1. 1T-TaSe2 in P-3m1, no. 164: vdW-DF-cx theoretical density 8.83 g/cm³, formation energy with respect to competing phases 21 meV/atom, density of states at the Fermi level 0.50 per eV per atom [measured: density 8.569 g/cm³ (1T)]
2. monoclinic Ag8Cd4CoSn3Se12S4 in Cm, no. 8: r²SCAN+rVV10 theoretical density 5.62 g/cm³, formation energy with respect to competing phases 63 meV/atom, E_coh 3.18 eV/atom, density of states at the Fermi level 0.21 per eV per atom